| compound | space group | system | method | incompressibility [GPa] | measured |
|---|---|---|---|---|---|
| Sn2GePb2 | No. 160 | - | MACE-MPA-0 (machine-learned potential) | 32 | - |
| IrCoNiSi6 | P3m1 | - | MACE-MPA-0 (machine-learned potential) | 175 | - |
| TiTaNbC3 | P-3m1 | P-3m1 order with 33% unlike pairs | PET-OMat-S (machine-learned potential) | 281 | - |
| La-Ag-Zn compound La2AgZn | No. 123 | - | PET-OMat-S (machine-learned potential) | 45 | - |
| cadmium aluminum thallium telluride CdAlTlTe4 | No. 82 | - | SevenNet-l3i5 (machine-learned potential) | 23 | - |
| Co2Ni2GeSi3 | No. 6 | - | GFN1-xTB (tight binding) | 121 | - |
| zinc blende CdS | No. 216 | - | optB88-vdW | 58 | CdS (P63mc): bulk modulus 59 GPa |
| Bi3SbS6 | R-3m | - | PBE+D3(BJ) | 37 | - |